| compound | space group | method | result |
|---|---|---|---|
| V₂Cd₂O₇ | P3̄1m | r²SCAN+U | E_hull (compound itself excluded from the hull) 44 meV per atom |
| WIn₆O₁₂ | R3̄ | DFT-PBE | calculated VBM–CBM gap 1.8 eV |